DFT results

Formula & Space group & Method & Computed band gap [eV] & experiment \\
\hline
orthorhombic Cs$_2$CaSnH$_6$ & Amm2 & r²SCAN & 1.76 & - \\
orthorhombic Cs$_2$Te & Pnma & HSE06 & 2.56 & band gap 3.3 eV \\
monoclinic MgBe$_2$Cl$_6$ & P2$_1$/c & HSE06 & 6.51 & - \\
rhombohedral Hg$_3$BO$_3$ & R-3c & r²SCAN & 2.89 & - \\
triclinic BiSbCl$_4$ & P1 & HSE06 & 2.02 & - \\
cubic CsAt & Fm-3m & r2SCAN+rVV10 & 3.66 & - \\
monoclinic WOBr$_3$ & C2/m & HSE06 & 1.28 & - \\
LuSF & P4/nmm & HSE06 & 2.33 & - \\